First-principles data

| crystal | space group | system | method | remark | result | measured |
|---|---|---|---|---|---|---|
| Pd6GeSi2 | P-62m | +3% biaxial strain in the (0001) plane | r2SCAN+rVV10 | - | density of states within about 0.2 eV of the Fermi level 0.200 states/eV per atom | - |
| Dy2Ni21B6 | Fm-3m | - | DFT (PBE) | - | formation energy -0.34 eV per atom | - |
| HfMoCSi | R3m, rhombohedral | - | LAK | - | density of states within about 0.2 eV of the Fermi level 0.274 states/eV per atom; mean Fermi velocity 3.729 10⁵ m/s | - |
| maricite NaMnPO4 | - | biaxially strained by -1% in the (100) plane | DFT (PBEsol) | not the ground state; doubtful | hole mass (harmonic mean over directions) 5.119 m_e | - |
| 1T-PtSe2 | P-3m1 | at 2 GPa | PBE+D3(BJ) | - | change in volume -2.891 % | - |
| rock salt SiC | Fm-3m, cubic | - | DFT-LDA | - | density of states within about 0.2 eV of the Fermi level 0.127 states/eV per atom; shear modulus (Hill average) 233.2 GPa; Young's modulus (Hill average) 543.5 GPa; elastic constant C11 436.8 GPa; elastic constant C12 187.4 GPa; elastic constant C44 354.3 GPa | SiC (phase not stated): shear modulus = 192 GPa (ceramic, armour-grade tile, density 3.154 g/cm3, ultrasonic); SiC (α, P63mc): Young's modulus = 450 GPa (pressureless-sintered dense commercial ceramic) |
| Cd4SnSiO8 | F-43m, cubic | - | DFT (r2SCAN) | - | mean electron effective mass 0.23 electron masses | - |
| titanium aluminum carbide Ti3AlC2 | P6_3/mmc, hexagonal | - | DFT (r2SCAN) | - | density 4.244 g/cm³; mean distance to the nearest neighbour 2.232 Å; lattice constant a 3.072 Å; lattice constant c 18.63 Å; mean distance from the Ti site to its first shell of neighbours 2.136 Å | density = 4.2 g/cm³ (312 MAX phase), a = 3.075 Å (312 MAX phase) |
| indium aluminum nitride InAl3N4 | Pm, monoclinic | +4.5% equibiaxial strain in (001), other strain components zero | DFT (PBE) | - | mean distance to the nearest neighbour 1.974 Å; shortest distance from Al to its first shell of neighbours 1.889 Å; longest distance from Al to its first shell of neighbours 2.040 Å | - |
| zirconium platinum sulfide ZrPtS4 | C2/m, monoclinic | [001] axis strained uniaxially by +0.8% | SCAN | - | theoretical smallest direct gap 1.029 eV | - |
| GeSi5N8 | I-4, tetragonal | [110] axis strained uniaxially by -1.5% | GFN1-xTB (tight binding) | - | volume 10.6 Å³ per atom | - |
| scandium gallium oxide ScGa3O6 | Cm, monoclinic | biaxially strained by +2% in the (001) plane | DFT (PBEsol) | - | lattice constant a 12.79 Å; lattice constant b 3.172 Å; lattice constant c 5.822 Å; density 5.064 g/cm³; mean distance to the nearest neighbour 1.887 Å; shortest distance from O to its first shell of neighbours 1.835 Å | - |